Simulation summary

InB4N5 (I-4)
functional: DFT-r2SCAN
ΘD (elastic): 1103 K